{"compound": "amorphous SiO₂ with a surface OH density of 4.1 nm⁻²", "system": "loss peak (mostly the O-H stretch of OH bonded to Si; the lower in wavenumber of 2 such) in the infrared difference spectrum (after less before, reacting groups only, field normal to the surface, 20 cm-1 line width) of the step O-H* + SiMe3(OEt) → O-SiMe2(OEt)* + CH4, A_cell = 1.5 nm²", "method": "r²SCAN+rVV10", "remark": "not checked against measurements; one small patch, and a learned potential made the glass; the product may have lower forms", "IR intensity loss per cell (equivalent single line of the same peak height) [km/mol]": 5.0}